1. tetragonal intermetallic V5Mo4 (space group I4/mmm): DFT-r2SCAN per-atom electron population of the occupied V(3d) states 3.9, DOS-weighted average of E − EF over occupied V 3d states -1.47 eV, per-atom electron population of the occupied Mo(4d) states 5.4, DOS-weighted average of E − EF over occupied Mo 4d states -2.25 eV
2. hexagonal ScMn6Sn2Ge4 (scandium manganese tin germanide) (space group P6/mmm): DFT-r2SCAN per-atom electron population of the occupied Sc(3d) states 2.0, DOS-weighted average of E − EF over occupied Sc 3d states -2.11 eV, per-atom electron population of the occupied Mn(3d) states 5.9, DOS-weighted average of E − EF over occupied Mn 3d states -2.13 eV, per-atom electron population of the occupied Sn(5s) states 1.4, DOS-weighted average of E − EF over occupied Sn 5s states -7.84 eV
3. rhombohedral At1 Ba2 Bi1 (space group R-3m): r²SCAN+rVV10 per-atom electron population of the occupied Ba(5p) states 6.0, band center ε_5p − E_VBM of occupied Ba states -13.45 eV, per-atom electron population of the occupied Bi(6s) states 1.8, band center ε_6s − E_VBM of occupied Bi states -8.97 eV, per-atom electron population of the occupied Bi(6p) states 5.0, band center ε_6p − E_VBM of occupied Bi states -0.45 eV
4. VFeRu2 (space group Fm-3m): DFT-r2SCAN per-atom electron population of the occupied V(3d) states 3.8, DOS-weighted average of E − EF over occupied V 3d states -2.66 eV, per-atom electron population of the occupied Fe(3d) states 6.4, DOS-weighted average of E − EF over occupied Fe 3d states -3.86 eV, per-atom electron population of the occupied Ru(4d) states 7.4, DOS-weighted average of E − EF over occupied Ru 4d states -3.02 eV